DFT results

Ru2HfSi [Fm-3m] by DFT (r2SCAN) → volume per atom 14.5 A^3/atom